We ran r2SCAN-L on cubic CrGa (space group Pm3̄m) and found that its magnetic moment per atom is 0.0 Bohr magnetons per atom.
When trigonal Co₃CuAg₄ (space group P3m1) is calculated with MS-B86bl, the magnetic moment per atom is 0.7 Bohr magnetons per atom.
We ran WC on tetragonal BaMn₂Pb₂ (space group I4/mmm) and found that its magnetic moment per atom is 0.0 Bohr magnetons per atom.
We ran PBEsol on monoclinic UCu₂P₂O₁₀ (space group C2/m) (+1% biaxial strain in the (010) plane) and found that its magnetic moment per atom is 0.0 Bohr magnetons per atom.
We ran TASK on C15 TaCo₂ (space group Fd3̄m) and found that its magnetic moment per atom is 1.3 Bohr magnetons per atom.
When tetragonal BaYCo₂O₅ (space group P4/mmm) (spins alternating (001) planes) is calculated with PBEsol+SOC, the magnetic moment per atom is 0.0 Bohr magnetons per atom.
When orthorhombic CaUSi₄ (space group Pmma) is calculated with r²SCAN (remark: not the ground state), the magnetic moment per atom is 0.4 Bohr magnetons per atom.
When Rb2CuNiCl6 (space group P-3m1) (+2% biaxial strain in the (0001) plane) is calculated with r²SCAN (remark: doubtful), the magnetic moment per atom is 0.3 Bohr magnetons per atom.
We ran r2SCAN+SOC on CrFe3Se4 (space group P-43m) (remark: doubtful) and found that its magnetic moment per atom is 1.0 Bohr magnetons per atom.
We ran LDA on tetragonal MnFe₅Al₄ (space group P4/mmm) and found that its magnetic moment per atom is 0.3 Bohr magnetons per atom.
We ran PBEsol on Ba3FeSn2O9 (space group P-3m1) (+1.6% uniaxial strain along [11-20], other dimensions held) and found that its magnetic moment per atom is 0.3 Bohr magnetons per atom.
We ran r²SCAN on cubic FeAu (space group Pm3̄m) (remark: not the ground state) and found that its magnetic moment per atom is 1.6 Bohr magnetons per atom.